Gd11LuAl20O48 in F222 was studied in DFT (r2SCAN) (remark: the magnetic order is undecided), where its magnetic moment equals 0.09 μB/atom.

Within hybrid DFT (HSE06), Hf1 N2 Zn1 in Pna21 is found to have a magnetic moment of 0.00 μB/atom.

Within DFT (r2SCAN), alpha-Ca is found to have a magnetic moment of 0.00 μB/atom.

Within DFT (r2SCAN), C15 TaBe2 is found to have a magnetic moment of 0.00 μB/atom.

Within DFT (r2SCAN), Cu5 Ir1 La3 in P-6m2 is found to have a magnetic moment of 0.00 μB/atom.

Hf7 Nb1 O32 Zn16 in C2/m was studied in DFT (r2SCAN) (remark: the magnetic order is undecided), where its magnetic moment equals 0.02 μB/atom.

YAsTe in Pnma was studied in r2SCAN+D4, where its magnetic moment equals 0.00 μB/atom.

Within DFT (r2SCAN), GdFe2GeC in Cmcm is found to have a magnetic moment of 0.00 μB/atom.